monoclinic HfV2C2 [C2] | RPA@r²SCAN | formation energy from the elements -0.5 eV/atom
Co2FeSi [Fm-3m], +1.5% uniaxial strain along [111] | PBEsol+DMFT | largest persistent d-electron local moment in the paramagnet 2.490 Bohr magnetons | maximum instantaneous local moment of a d shell 2.702 Bohr magnetons
Cd4GeSiO8 [P2/m] | GW (G0W0@PBE) | calculated VBM–CBM gap 1.8 eV
tetragonal Hf2Ir2Co2InGa [P-4m2] | DFT (PBEsol) | V/N 15 Å³/atom
Al8P5Sb3 [Amm2] | mTASK | harmonic mean of the directional hole effective masses 0.376 m₀
cubic xenon (Xe) [Im-3m], +1.2% shear strain between [001] and [110] | rVV10 | strain energy Es 0.143 meV per atom | σ_shear 0.067 GPa
Rb2SnH5F [I4mm], +1.5% uniaxial strain along [100] | hybrid DFT (HSE06) | V/N 18 Å³/atom
InSc2Ni [P4/mmm] | DFT (PBEsol) | electronic DOS in a window of about ±0.2 eV centered on the Fermi energy 0.614 states/eV per atom | average electron speed at the Fermi level 4.318 10⁵ m/s